{"compound": "LaRu2AlC", "space_group": "Cmcm, orthorhombic", "method": "r²SCAN", "average Bader charge of La [e]": 1.63, "average Bader charge of Ru [e]": -1.07, "average Bader charge of Al [e]": 1.54, "average Bader charge of C [e]": -1.04}
{"compound": "LaMgNiCd", "space_group": "Cmc21, orthorhombic", "method": "r²SCAN", "average Bader charge of La [e]": 1.19, "average Bader charge of Mg [e]": 1.33, "average Bader charge of Ni [e]": -1.47, "average Bader charge of Cd [e]": -1.05}